{"compound": "orthorhombic HfMoN2(100) surface", "space_group": "Pnma, no. 62", "system": "8.1 Å slab", "method": "HSE12s", "remark": "doubtful: it includes the strain energy of another functional's geometry", "specific surface energy [J m-2]": 3.46}
{"compound": "trigonal Ag2KRbTe2", "space_group": "P-3m1, no. 164", "system": "silver-site manganese (MnAg), 1-in-8 replacement", "method": "AM05", "remark": "doubtful: it includes the strain energy of another functional's geometry", "ΔE_sub [eV]": 1.84}
{"compound": "orthorhombic FeSiU", "space_group": "Pnma, no. 62", "method": "r2SCAN", "electronic DOS in a window of about ±0.4 eV centered on the Fermi energy [states/eV per atom]": 1.432}
{"compound": "monoclinic S8SnTi2W", "space_group": "C2/m, no. 12", "system": "neutral tin antisite on the titanium site (SnTi), 36 atoms per supercell", "method": "rev-vdW-DF2", "electronic DOS in a window of about ±0.4 eV centered on the Fermi energy [states/eV per atom]": 0.347}
{"compound": "Hf2S2Se4Zr", "system": "neutral sulfur antisite on the selenium site (SSe) (next to 2 Hf and 1 Zr) in a sheet, 27-atom cell, chemical potentials of the pure elements", "method": "PET-OMat-S (machine-learned potential)", "E_f [eV]": -0.33}
{"compound": "trigonal Cr2N6NbTi3", "space_group": "P3m1, no. 156", "method": "r2SCAN", "electronic DOS in a window of about ±0.4 eV centered on the Fermi energy [states/eV per atom]": 0.340, "spin polarization near E_F [%]": -5.60, "largest atomic spin magnetic moment [Bohr magnetons]": 2.478}
{"compound": "Sc6P2As3Sb", "space_group": "C2/m", "method": "r²SCAN-L", "electronic DOS in a window of about ±0.4 eV centered on the Fermi energy [states/eV per atom]": 0.137}
{"compound": "trigonal CoCu2Ni3", "space_group": "P3m1, no. 156", "method": "PET-OMat-S (machine-learned potential)", "elastic stiffness constant C44 [GPa]": 64.01, "isotropic Poisson ratio (VRH)": 0.309, "polycrystalline P-wave velocity [km s⁻¹]": 5.618, "speed of sound (shear waves, polycrystal) [km s⁻¹]": 2.956, "θ_D^el [K]": 441.5}